Compound  Symmetry  Case  Theory  Remark  Result
cleavage of the Hf–O bond by HF in water for the Hf(OH)₃-OHf(OH)₃ cluster model of HfO₂  -  explicit solvation by 2 further H2O, 1 mol dm⁻³ etchant, mechanism in which the metal first coordinates the new ligand  r2SCAN-D4/SMD//B3LYP-D4  this method missed its lab check; the change with temperature is unreliable; the metal has fewer neighbors than in many solids, so may react far more easily than its film; the metal may hold too few waters; ωB97M-V's barriers on metals are below measured ones; forms with a further bridge, which can be much lower, were left out  log10 of the per-bond transition state theory rate in s⁻¹ at 80 °C in 1 M etchant 5.9
3C-SiC  #216  aluminum replacing silicon neighboring a carbon-on-silicon antisite, 3C polytype, charge -1, Cs symmetry, local vibrational mode: the 2nd highest of 4, mostly of atoms other than the defect's C, in a phonon gap  RPBE at r2SCAN's lattice  its lab check passed, but had no case like this  harmonic frequency 705 cm^-1